Simulation summary

With HSE, we obtain for a vacancy of N in wurtzite GaN in P63mc (charge 0, spin 1/2, about Cs symmetry, nucleus: Ga with 4 N at 1.94 to 1.95 Å, 5.57 Å from the atom with the most spin, mean of 4 alike) (remark: the isotropic part lacks core polarization) a principal ⁶⁹Ga hyperfine value (smallest in size) of 47.0 MHz, a principal ⁶⁹Ga hyperfine value (middle in size) of 47.2 MHz and a principal ⁶⁹Ga hyperfine value (largest in size) of 53.1 MHz.

Calculations on a complex of a fluorine interstitial and an aluminum dopant on a gallium site in monoclinic indium gallium zinc oxide in P2/m (Ga and Zn ordered in rows, charge 0, spin 1/2, about C1 symmetry, nucleus: Ga with 5 O at 1.87 to 2.14 Å, 3.44 Å from the atom with the most spin) with HSE (remark: the isotropic part lacks core polarization) yield a principal ⁶⁹Ga hyperfine value (smallest in size) of -31.3 MHz, a principal ⁶⁹Ga hyperfine value (middle in size) of -33.2 MHz and a principal ⁶⁹Ga hyperfine value (largest in size) of -34.5 MHz.

Calculations on a sodium dopant on a gallium site in beta-gallium sesquioxide in C2/m (charge -1, spin 1/2, on the Ga site with 6 O at a mean 2.00 Å, about C1 symmetry, nucleus: Ga with 6 O at 1.94 to 2.05 Å, 2.05 Å from the atom with the most spin) with HSE (remark: the isotropic part lacks core polarization) yield a principal ⁶⁹Ga hyperfine value (smallest in size) of -42.7 MHz, a principal ⁶⁹Ga hyperfine value (middle in size) of -43.0 MHz and a principal ⁶⁹Ga hyperfine value (largest in size) of -43.7 MHz.